With LAK on r2SCAN geometries, we obtain for a Zn atom (bonded to 5 O; to 4 O without the defect; 3.97 Å from the defect) at an O vacancy (charge +2; the missing O was bonded to 2 In and 1 Ga; nearest metals In at 2.1 Å, In at 2.5 Å, Ga at 2.6 Å, Ga at 3.2 Å and Zn at 3.6 Å) in low-density amorphous InGaZnO4 (5.53 g/cm³) (remark: such values missed their lab check; a learned potential made the glass; includes a lasting rearrangement of the glass) a quadrupole coupling C_Q of ⁶⁷Zn of -28.9 MHz.